r2SCAN meta-GGA run on O at the Σ3(110) twist GB in bcc Mo, solute concentration per unit boundary area: 1.19 nm⁻² (remark: this method missed its lab check) finished: impurity segregation energy at its preferred segregation site, relative to its preferred site in bulk molybdenum (negative if bound) = -1.50 eV